Formula  Symmetry  Theory  L* (CIELAB colour)  a*  CIELAB b*  C*
Th2In  I4/mcm, No. 140  DFT-r2SCAN  87  -3  1  3